{"formula": "non-crystalline InGaZnO4 formed by cooling at 270 kelvin per picosecond", "case": "In atom (neighbours O at 2.00, 2.10, 2.12, 2.18 and 2.22 Å; nearest metal Ga at 3.06 Å; 2.76 Å from the defect) at interstitial H (charge +1; as a hydroxyl; nearest metals Zn at 2.5 Å, In at 2.8 Å, In at 2.8 Å, Ga at 3.0 Å and In at 3.1 Å)", "xc": "LAK on r2SCAN geometries", "remark": "such values missed their lab check, which had only other elements; a learned potential made the glass", "¹¹⁵In quadrupolar coupling constant C_Q [MHz]": -193, "asymmetry ηQ of the quadrupole coupling tensor": 0.83}